Simulation summary

We ran r2SCAN meta-GGA on CaYAuSn [F-43m, No. 216] and found that its permittivity at 633 nm (ε1) is 2.4 and its permittivity at 633 nm (ε2) is 18. When HfPd6Al5 [Immm, No. 71] is calculated with r2SCAN meta-GGA, the permittivity at 633 nm (ε1) is -3.6 and the permittivity at 633 nm (ε2) is 14. When Mg2AuZn [Fm-3m, No. 225] is calculated with r2SCAN meta-GGA, the permittivity at 633 nm (ε1) is -34 and the permittivity at 633 nm (ε2) is 13. We ran r2SCAN meta-GGA on SrNiRhAs2 [P4/nmm] and found that its permittivity at 633 nm (ε1) is -4.5 and its permittivity at 633 nm (ε2) is 16. When DyNiZn [P-62m, No. 189] is calculated with r2SCAN meta-GGA, the permittivity at 633 nm (ε1) is -4.2 and the permittivity at 633 nm (ε2) is 18. We ran r2SCAN meta-GGA on Mg2IrSi2 [C2/m] and found that its permittivity at 633 nm (ε1) is 4.2 and its permittivity at 633 nm (ε2) is 16. When La6C2NS3 [C2/m, No. 12] is calculated with r2SCAN meta-GGA, the permittivity at 633 nm (ε1) is 4.7 and the permittivity at 633 nm (ε2) is 4.2. When CaRh2B2N [I4/mmm, No. 139] is calculated with r2SCAN meta-GGA, the permittivity at 633 nm (ε1) is -0.58 and the permittivity at 633 nm (ε2) is 17. When TiTaVIr [F-43m] is calculated with r2SCAN meta-GGA, the permittivity at 633 nm (ε1) is 4.0 and the permittivity at 633 nm (ε2) is 33. When La6AsTe3S2 [C2/m] is calculated with r²SCAN+rVV10, the permittivity at 633 nm (ε1) is 1.4 and the permittivity at 633 nm (ε2) is 2.4. We ran r2SCAN meta-GGA on IrPd5 [P-6m2, No. 187] and found that its permittivity at 633 nm (ε1) is -14 and its permittivity at 633 nm (ε2) is 22. We ran r²SCAN+rVV10 on Ca2Ge2Bi [Cmmm] and found that its permittivity at 633 nm (ε1) is 3.9 and its permittivity at 633 nm (ε2) is 12. We ran r2SCAN meta-GGA on CaHgSn [P63/mmc] and found that its permittivity at 633 nm (ε1) is -2.1 and its permittivity at 633 nm (ε2) is 34. When Mg4Zn7 [C2/m, No. 12] is calculated with r2SCAN meta-GGA, the permittivity at 633 nm (ε1) is -30 and the permittivity at 633 nm (ε2) is 36. We ran r2SCAN meta-GGA on CaScPt2Al [I-4m2] and found that its permittivity at 633 nm (ε1) is -0.63 and its permittivity at 633 nm (ε2) is 11. We ran r2SCAN meta-GGA on HfTi2AlN [Cmcm, No. 63] and found that its permittivity at 633 nm (ε1) is 6.0 and its permittivity at 633 nm (ε2) is 18. When HfZnAl [P-6m2, No. 187] is calculated with r2SCAN meta-GGA, the permittivity at 633 nm (ε1) is 5.3 and the permittivity at 633 nm (ε2) is 19. We ran r2SCAN meta-GGA on La6RhIr [P-31c, No. 163] and found that its permittivity at 633 nm (ε1) is -5.7 and its permittivity at 633 nm (ε2) is 16. When LaRuPdSi2 [I-4m2, No. 119] is calculated with r2SCAN meta-GGA, the permittivity at 633 nm (ε1) is -2.2 and the permittivity at 633 nm (ε2) is 20. When Ca2Pd8As [Amm2, No. 38] is calculated with r2SCAN meta-GGA, the permittivity at 633 nm (ε1) is -6.9 and the permittivity at 633 nm (ε2) is 20. We ran r2SCAN meta-GGA on Zr2SbAs [P63/mmc, No. 194] and found that its permittivity at 633 nm (ε1) is 3.9 and its permittivity at 633 nm (ε2) is 17. We ran r2SCAN meta-GGA on TaNb12Ir3 [Pmmm, No. 47] and found that its permittivity at 633 nm (ε1) is -3.4 and its permittivity at 633 nm (ε2) is 37. When BaMgPtAl [R3m, No. 160] is calculated with r2SCAN meta-GGA, the permittivity at 633 nm (ε1) is -8.3 and the permittivity at 633 nm (ε2) is 10. We ran r2SCAN meta-GGA on tyrrellite (CuCo2Se4) and found that its permittivity at 633 nm (ε1) is 6.9 and its permittivity at 633 nm (ε2) is 16. When BaMgPt2In [I-4m2, No. 119] is calculated with r2SCAN meta-GGA, the permittivity at 633 nm (ε1) is -4.7 and the permittivity at 633 nm (ε2) is 11. When Y2Ni4IrGe3 [P-4m2, No. 115] is calculated with r2SCAN meta-GGA, the permittivity at 633 nm (ε1) is -4.4 and the permittivity at 633 nm (ε2) is 19. When ScZr2ZnO [P4/mmm, No. 123] is calculated with r2SCAN meta-GGA, the permittivity at 633 nm (ε1) is 3.9 and the permittivity at 633 nm (ε2) is 20. When Y3Ti3Rh9Si2 [P-62m] is calculated with r2SCAN meta-GGA, the permittivity at 633 nm (ε1) is 4.0 and the permittivity at 633 nm (ε2) is 21. We ran r2SCAN meta-GGA on MgCu4Au [F-43m, No. 216] and found that its permittivity at 633 nm (ε1) is -14 and its permittivity at 633 nm (ε2) is 11. When Ca2GaAl [Cmcm, No. 63] is calculated with r2SCAN meta-GGA, the permittivity at 633 nm (ε1) is -6.7 and the permittivity at 633 nm (ε2) is 14. When CsRb2AuO [P4/mmm, No. 123] is calculated with r²SCAN+rVV10, the permittivity at 633 nm (ε1) is 3.9 and the permittivity at 633 nm (ε2) is 0.47. We ran r²SCAN+rVV10 on CuZnTe2 [R3m] and found that its permittivity at 633 nm (ε1) is 0.76 and its permittivity at 633 nm (ε2) is 0.84.